| Crystal | Space group | System | Functional | Remark | Result |
|---|---|---|---|---|---|
| InRhF₆ | R3̄ | - | DFT-HSE06 | - | theoretical widest DOS gap near the Fermi level EF 4.005 eV; theoretical highest occupied to lowest unoccupied eigenvalue gap 4.005 eV |
| BeZnGe₂N₄ | I4̄ | Sn incorporated on the Ge sublattice (Sn_Ge) (site 2 of 2), 1 of 10 replaced | DFT-HSE06 | doubtful: it includes the strain energy of another functional's geometry | energy of substitution 1.29 eV |
| LuIrAl | P-62m | (10-10) surface, 6.0 Å film | DFT-PBEsol | - | surface energy σ 1.75 J m⁻² |
| Sc₅Ru₄Ga(101) slab | P4/mmm | t_film = 9.4 Å | r2SCAN+rVV10 | - | surface energy σ 2.42 J m⁻² |
| La₃Al₄GaSnO₁₄ | C2 | - | DFT-PBEsol | - | E_mix (ref. La₃Ga₅SnO₁₄ and La₃Al₅SnO₁₄, both P321) 0.437 meV atom⁻¹ |
| H-phase Ti₂AlN | - | - | MACE-MPA-0 (machine-learned potential) | - | average volume per atom 13.2 Å³ per atom |
| Ta₄Nb₄CN₃ | P3m1 | neutral N vacancy (V_N) (site 2 of 3), 48-atom supercell, referenced to the pure elements | DFT-HSE06 | doubtful: it includes the strain energy of another functional's geometry | formation energy E_f 3.28 eV |
| MgPbSnSe₃ | P3m1 | neutral Se vacancy (V_Se) (next to 3 Pb and 3 Sn), simulation box of 54 atoms | GW (G₀W₀@r2SCAN) | - | theoretical widest DOS gap near the Fermi level EF 0.732 eV; theoretical highest occupied to lowest unoccupied eigenvalue gap 0.732 eV |
| Rb₂HgSnTe₄ | I4̄2m | Ca incorporated on the Rb sublattice (Ca_Rb), 1 of 8 replaced | SevenNet-l3i5+D3(BJ) (machine-learned potential) | - | energy of substitution -0.72 eV |
| NbAuAl | P6₃/mmc | - | WC | - | D(E) averaged from about 0.4 eV below to about 0.4 eV above EF 0.721 states/eV per atom |
| Ag₅ZnSb | P4/mmm | Li incorporated on the Zn sublattice (Li_Zn), 1 of 4 replaced | DFT-HSE06 | - | D(E) averaged from about 0.4 eV below to about 0.4 eV above EF 0.317 states/eV per atom |
| LaRh₂Zn₃ | P6/mmm | neutral Rh vacancy (V_Rh), simulation box of 36 atoms | r2SCAN+SOC | - | D(E) averaged from about 0.4 eV below to about 0.4 eV above EF 0.502 states/eV per atom |
| Fe8Pt | I4/mmm | - | DFT-HSE06 | - | net magnetization 2.57 μB per atom |
| Ta₃S₄(0001) slab | P6₃/m | t_film = 5.0 Å | DFT-r2SCAN | - | average nearest-neighbour interatomic distance 2.405 angstrom; separation of the film's two opposite outermost atomic planes 4.035 angstrom; separation of the closest pair of atoms 2.295 angstrom |
| TiTa₂Mo₃(110) slab | P4/mmm | t_film = 6.7 Å | DFT-r2SCAN | - | D(E) averaged from about 0.2 eV below to about 0.2 eV above EF 0.989 states/eV per atom |
| LaYAu₄ | P4/mmm | - | DFT-PBEsol | - | formation enthalpy -0.79 eV atom⁻¹ |